Calculated properties

Formula & Space group & Case & Method & Remark & Result \\
\hline
single Ir adatom at an A step (with a square microfacet) of Ru(0001) & - & - & DFT (PBEsol) & - & d_NN(Ru) at the step foot 2.49 Å; q_B at the foot of the step -0.34 e; Hirshfeld local magnetic moment magnitude at the bottom of the step 0.00 Bohr magnetons \\
SiH4/Ni(111), clean surface & - & coverage 1.20 per nm², reacted: split into SiH3 (on Ni) and H (on Ni), 1 Si-H bond opened & rev-vdW-DF2 & the same calculation in r2SCAN+rVV10 missed its lab check & reactive adsorption energy relative to the gas-phase molecule (negative = exothermic) -2.20 eV \\
RP-type layered perovskite Ba3Ti2O7 & - & (001) film at 0% biaxial strain, space group Fmm2 & r2SCAN+rVV10 & not checked against measurements & calculated bandgap energy 2.65 eV \\
titanium(III) nitride (TiN) & Fm-3m & freestanding [111]-oriented nanowire, 0.48 nm in diameter,, wire stoichiometry Ti7N7, 14-atom 1D unit cell, alternative spin state, summed moment 0.23 μB/cell, max. local moment 0.1 μB & PBEsol on rescaled r2SCAN geometries & - & ΔE per 14-atom cell with respect to the magnetic configuration with moments of up to 0.15 μB totalling 0.22 μB 0.031 eV \\
gaseous BBr3(py) & - & name: tribromo(pyridine)boron & r2SCAN-D4//ωB97X-D3(BJ) & not checked against measurements & IE_v 8.62 eV; adiabatic ionization energy 8.51 eV; EA_vert 1.16 eV; adiabatic electron affinity (AEA) 1.62 eV; anion vertical electron detachment energy (VEDE) 1.80 eV \\
dissociative attachment process e + ZrCl4 → Cl + ZrCl3⁻ in the gas phase & - & - & B2GP-PLYP-D3(BJ)//ωB97X-D3(BJ) & not checked against measurements; a ground state's spin is unsure; spin-contaminated & thermochemical threshold at 0 K 3.63 eV \\
gaseous FeOF⁻ & - & anion of: fluorooxoiron & ωB97M-V//ωB97X-D3(BJ) & - & ground-state spin multiplicity (2S + 1) 5 \\
bare amorphous InGaZnO4 & - & surface O atom (bonded to Ga, and to C of the adsorbate; 0.4 Å above the adsorbate-free surface's top heavy atom) beside intact adsorbed CoCp(CO)2, coverage 0.86 per nm² & r2SCAN+rVV10 & one small patch, and a learned potential made the glass; a bond of the surface opens & oxygen–gallium bond length 1.86 Å; O–C bond length to the adsorbate 1.32 Å \\